Co$_{2}$Fe$_{7}$ (#164), (10$\bar{1}$0)-oriented surface, slab thickness = 13.7 Å | PBEsol (remark: doubtful) | density of states within about 0.2 eV of the Fermi energy: 0.759 states/eV per atom | electron spin polarization in an energy window around E$_{F}$: -1.94 %
TiTaRuAl5 (P4/mmm) | r2SCAN | unit-cell edge length a: 3.808 Å | lattice constant c: 8.418 Å | D$_{calc}$: 6.321 g/cm3 | mean nearest-neighbour distance: 2.693 Å | mean interatomic distance between tantalum and its 12 nearest neighbouring atoms: 2.820 Å
Al$_{2}$AsB$_{2}$Ga$_{2}$P$_{5}$ (#5) | PBEsol (remark: doubtful: it relaxed to a cell whose proportions differ from the given one's by over 8%) | V/N: 17.5 Å³ per atom
InOSc (#166), (11$\bar{2}$0)-oriented surface, slab thickness = 10.3 Å | r2SCAN | surface energy per unit area: 0.93 J/m²
AlCoLiTa (#216), (110)-oriented surface, slab thickness = 16.6 Å | HSE06 | electron work function: 3.51 eV
CMnN$_{2}$ (#166), oxygen at the nitrogen position (ON), 1 in every 16 substituted | r2SCAN (remark: doubtful) | net spin magnetisation per cell: 0.015 Bohr magnetons | maximum spin magnetic moment on a single atom: 4.308 Bohr magnetons
GaPt$_{3}$Sr$_{4}$ (#25), neutral missing strontium atom (VSr) (next to 2 Ga and 5 Pt), 32 atoms per supercell | BLYP | density of states within about 0.4 eV of the Fermi energy: 0.442 states/eV per atom
C$_{3}$Ti$_{5}$V$_{2}$ (#166), boron at the carbon position (B$_\text{C}$) (site 1 of 2), 1 in every 12 substituted | PBEsol (remark: doubtful: the cells may differ in a second way, such as a distortion that only some of them made, so their differences needn't come from the stated change) | density of states within about 0.4 eV of the Fermi energy: 0.833 states/eV per atom
Ba$_{2}$CuZn (#38), (110)-oriented surface, slab thickness = 9.8 Å | PBEsol | surface energy per unit area: 0.50 J/m²
La2STe2 (Cmc21), (010) surface, 8.8 Å film | N12-SX | calculated minimum direct energy gap: 2.099 eV
AuCu$_{4}$La$_{2}$Si$_{3}$ (#21), aluminum at the silicon position (AlSi) (5-fold site), 1 in every 9 substituted | r2SCAN | substitutional energy: 0.61 eV
IrPtSn$_{4}$ (#123), (101)-oriented surface, slab thickness = 3.7 Å | r2SCAN | surface energy per unit area: 0.78 J/m²